Calculated properties

We ran HSE06-D3(BJ)//r2SCAN+rVV10 on the reaction Ru(C5H5)* + H2 → RuH(C5H5)* + H* (with that H on an atom that held the fragment) on amorphous TiO2 with 4.1 OH per nm², carrying the product of O-H* + RuCp2 → O-Ru(C5H5)* + CpH (1.46 nm² cell) (remark: not checked against measurements; a lower path may exist; one patch of a glass that a learned potential made) and found that its transition-state energy (relative to the separated reactants) is 0.79 eV. When the reaction O-H* + MoCl5 → O-MoCl4* + HCl at a full inhibitor layer of acetylacetone (enol) (bound by Hacac + OH* → C5H7O2* + H2O; 3.1 per nm²) on a-Ta$_2$O$_5$ (4.7 OH/nm²) (at a gas pressure of 10 Pa, in a 1.27 nm² simulation cell) is calculated with transition-state theory on r2SCAN+rVV10 (remark: not checked against measurements; one patch of a glass that a learned potential made; the slab has a lower form; with estimated vibrations), the log10 of the prefactor of the reaction from the adsorbed state in s⁻¹ (400 °C) is 13.2. When H2 adsorbed on amorphous SiO2 with 4.1 OH per nm², carrying the product of O-H* + Ru(EtCp)(NC4H4) → O-Ru(EtCp)* + pyrrole (1.45 nm² cell, gas at 10 Pa) is calculated with transition-state theory on HSE06-D3(BJ)//r2SCAN+rVV10 (remark: not checked against measurements; one patch of a glass that a learned potential made; the precursor's own reaction is doubtful; the slab has a lower form), the log10 of the equilibrium fractional coverage by the intact molecule, ignoring reactions (250 °C) is -6.7. When the reaction Hf(MeCp)2Me(OMe) → C14H19HfO* + H* (by C-H scission; Hf(MeCp)2Me(OMe) = methoxo(methyl)bis(methylcyclopentadienyl)hafnium) on Ru(0001), with a full layer of H in fcc hollows (1.01 nm² cell) is calculated with RPBE//r2SCAN+rVV10 (remark: r2SCAN+rVV10 missed its lab check on barriers), the transition-state energy (relative to the separated reactants) is 2.41 eV. We ran transition-state theory on r2SCAN+rVV10 on the reaction Ru(tmm)(CO)3 → Ru(tmm)(CO)2* + CO* (Ru(tmm)(CO)3 = tricarbonyl(trimethylenemethane)ruthenium) at a full inhibitor layer of 1-octanethiol (bound by OctSH → C8H17S* + ½ H2; 6.1 per nm²), less one molecule per cell, on bare Cu(111) (1.48 nm² cell, gas at 10 Pa) (remark: not checked against measurements; a higher saddle may lie on the way; an unconfirmed saddle; the inhibitors move aside, over an unknown barrier; with estimated vibrations) and found that its log10 of the prefactor of the reaction from the adsorbed state in s⁻¹ (250 °C) is 12.6 and its log10 of the rate constant of the reaction from the adsorbed state in s⁻¹ (250 °C) is -16.0. When the reaction O-H* + HfCl4 → O-HfCl3* + HCl at a full inhibitor layer of (dimethylamino)trimethylsilane (bound by SiMe3(NMe2) + H* → SiC3H9* + C2H7N; 2.8 per nm²), less one molecule per cell, on hydroxylated wurtzite ZnO(0001) (5.6 bridging OH/nm²) (supercell area of 1.44 nm²) is calculated with rev-vdW-DF2//r2SCAN+rVV10 (remark: not checked against measurements; from a constrained structure, not a true saddle; the polar slab has an unscreened field; the products lie above the transition state), the transition-state energy (relative to the separated reactants) is -2.40 eV and the shift of the transition-state energy by the inhibitor (inhibited less uninhibited surface, each at its best site) is 0.00 eV. We ran transition-state theory on ωB97M-V//r2SCAN+rVV10 on the reaction [C4H9S]* + Hf(NMe2)4 → NMe2* + [C4H9S]Hf(NMe2)3 (Hf(NMe2)4 = tetrakis(dimethylamido)hafnium) at a full inhibitor layer of butanethiol (bound by BuSH → C4H9S* + H*; 0.8 per nm²) on bare noncrystalline HfO$_2$ (at a gas pressure of 10 Pa, in a 1.19 nm² simulation cell) (remark: not checked against measurements; in the adsorbed product the ligand only bridges to the surface; no saddle was found; one patch of a glass that a learned potential made; the products lie above the transition state; with estimated vibrations) and found that its log10 of the net rate per site in s⁻¹, ignoring competing reactions (150 °C) is -21.8, its log10 of the net rate per site in s⁻¹, ignoring competing reactions (250 °C) is -13.4 and its log10 of the net rate per site in s⁻¹, ignoring competing reactions (350 °C) is -7.7. We ran r2SCAN+rVV10 on the reaction Ru(C6H6)(chd·H)* + H2 → Ru(chd·H)(H2)* + C6H6 (with the co-reactant's H-H bond parted) on Si(100)-(2×1), with one H on each dimer atom, carrying the product of Si-H* + Ru(C6H6)(chd) → Si-Ru(C6H6)(chd·H)* (supercell area of 1.18 nm²) (remark: not checked against measurements) and found that its reaction energy (from the separated reactants to the separated products) is -0.30 eV. We ran rev-vdW-DF2//r2SCAN+rVV10 on the reaction MoO2(acac)2 → MoO(acac)2* + O* (MoO2(acac)2 = bis(acetylacetonato)dioxomolybdenum) at a full inhibitor layer of butanethiol (bound by BuSH → C4H9S* + ½ H2; 6.1 per nm²), less one molecule per cell, on W(110) (clean surface) (supercell area of 1.48 nm²) (remark: not checked against measurements; the inhibitors move aside, over an unknown barrier; the reference layer relaxed to a lower form) and found that its reaction energy (from the separated reactants to the adsorbed products) is 1.78 eV. We ran transition-state theory on r2SCAN+rVV10 on the reaction Ru(cymene)(chd) → Ru(cymene)* + chd* (Ru(cymene)(chd) = (1,3-cyclohexadiene)(p-cymene)ruthenium) on Mo(110) (clean surface) (at a gas pressure of 10 Pa, in a 1.12 nm² simulation cell) (remark: this method missed its lab check on sticking probabilities; a higher saddle may lie on the way; crowded by its periodic images; the adsorbed molecule has a nearly broken bond; the product can fall back, so it assumes a further step that takes 1 s; with estimated vibrations) and found that its log10 of the net rate per site in s⁻¹, ignoring competing reactions (150 °C) is -10.9, its log10 of the net rate per site in s⁻¹, ignoring competing reactions (250 °C) is -7.0, its log10 of the net rate per site in s⁻¹, ignoring competing reactions (350 °C) is -5.8 and its log10 of the net rate per site in s⁻¹, ignoring competing reactions (450 °C) is -5.0. When the reaction O-H* + InCp → O-In* + CpH (InCp = (cyclopentadienyl)indium) at a full inhibitor layer of (dimethylamino)trimethylsilane (bound by SiMe3(NMe2) + H* → SiC3H9* + C2H7N; 2.7 per nm²) on a-Al$_2$O$_3$ (7.2 OH/nm²) (supercell area of 1.11 nm²) is calculated with r2SCAN+rVV10 (remark: one patch of a glass that a learned potential made; the slab has a lower form), the Bader charge of the reacting O atom at the transition state is -1.59 e, the Bader charge of the reacting H atom at the transition state is 0.45 e, the Bader charge of the reacting In atom at the transition state is 0.78 e and the Bader charge of the reacting C atom at the transition state is -0.25 e. When the reaction Hf(NMe2)4 → C8H23HfN4* + H* (by C-H scission, on the surface's metal atoms; Hf(NMe2)4 = tetrakis(dimethylamido)hafnium) at a full inhibitor layer of 3-hexyne (bound by hexyne → C6H9* + ½ H2; 3.2 per nm²) on bare cubic TaN(100), distorted (supercell area of 1.54 nm²) is calculated with r2SCAN+rVV10 (remark: the ideal slab's distortion is peculiar to this cell), the reacting C-H distance at the transition state is 1.76 Å, the reacting H-Ta distance at the transition state is 2.01 Å and the reacting C-Ta distance at the transition state is 4.58 Å. When the reaction N-H* + Ru(EtCp)2 → N-Ru(EtCp)* + EtCpH (Ru(EtCp)2 = bis(ethylcyclopentadienyl)ruthenium) on amorphous Si3N4 with 4.3 F and 4.3 NH per nm² (1.16 nm² cell, gas at 10 Pa) is calculated with transition-state theory on ωB97M-V//r2SCAN+rVV10 (remark: r2SCAN+rVV10 missed its lab check on sticking probabilities; its edge-sharing tetrahedra may be unusually reactive; one patch of a glass that a learned potential made; the slab has a lower form), the log10 of the reverse rate constant in s⁻¹ (250 °C) is 4.1. We ran transition-state theory on optB88-vdW//r2SCAN+rVV10 on the reaction [C11H19O2]* + Mo(CO)6 → [C11H19O2]Mo(CO)5* + CO at a full inhibitor layer of 2,2,6,6-tetramethyl-3,5-heptanedione (enol) (bound by Hthd → C11H19O2* + ½ H2; 1.7 per nm²) on clean TiN(100) (at a gas pressure of 10 Pa, in a 1.78 nm² simulation cell) (remark: not checked against measurements; from a constrained structure, not a true saddle; its electronic state is in doubt; with estimated vibrations) and found that its log10 of the rate constant of the reaction from the adsorbed state in s⁻¹ (250 °C) is -12.2. We ran transition-state theory on HSE06-D3(BJ)//r2SCAN+rVV10 on the reaction Mo(CO)6 → Mo(CO)5* + CO on GaN(0001) with 75% of the surface Ga atoms bearing OH and 25% bearing H$_2$O (at a gas pressure of 10 Pa, in a 1.05 nm² simulation cell) (remark: r2SCAN+rVV10 missed its lab check on sticking probabilities; the polar slab has an unscreened field; the slab has a lower form) and found that its log10 of the net rate per site in s⁻¹, ignoring competing reactions (150 °C) is -11.7, its log10 of the net rate per site in s⁻¹, ignoring competing reactions (250 °C) is -9.5, its log10 of the net rate per site in s⁻¹, ignoring competing reactions (350 °C) is -7.9 and its log10 of the net rate per site in s⁻¹, ignoring competing reactions (450 °C) is -6.8. We ran transition-state theory on rev-vdW-DF2//r2SCAN+rVV10 on the reaction MoO2(acac)* + H2 → MoHO(OH)(acac)* on amorphous MoO3 with 4.1 OH per nm² (a model of molybdenum's native oxide), carrying the product of O-H* + MoO2(acac)2 → O-MoO2(acac)* + Hacac (at a gas pressure of 10 Pa, in a 1.46 nm² simulation cell) (remark: not checked against measurements; a structure isn't fully relaxed; one patch of a glass that a learned potential made; the precursor's own reaction is doubtful; the product can fall back, so it assumes a further step that takes 1 s; with estimated vibrations) and found that its log10 of the net rate per site in s⁻¹, ignoring competing reactions (150 °C) is -18.7, its log10 of the net rate per site in s⁻¹, ignoring competing reactions (250 °C) is -17.1, its log10 of the net rate per site in s⁻¹, ignoring competing reactions (350 °C) is -16.0 and its log10 of the net rate per site in s⁻¹, ignoring competing reactions (450 °C) is -15.1. When MoCl5 adsorbed on a full inhibitor layer of ethanol (bound by EtOH → C2H5O* + ½ H2; 5.4 per nm²) on bare Co(0001) (1.47 nm² cell) is calculated with rev-vdW-DF2//r2SCAN+rVV10 (remark: not checked against measurements; it binds more strongly between the inhibitors; the adsorbed precursor is ionized, so this holds only at about one per cell), the molecular adsorption energy (negative if bound) is -1.49 eV. We ran r2SCAN+rVV10 on the reaction Ru(PhEt)(Et-chd·H)* + H2 → RuH(PhEt)* + Et-chd·H2 on hydroxylated monoclinic ZrO2(-111), with 4.5 bridging OH per nm², carrying the product of O-H* + Ru(PhEt)(Et-chd) → O-Ru(PhEt)(Et-chd·H)* (1.33 nm² cell) (remark: not checked against measurements; a lower path may exist; its electronic state is in doubt; the saddle may be that of another motion) and found that its activation barrier (from the adsorbed state) is 1.49 eV and its transition-state energy (relative to the separated reactants) is 1.24 eV.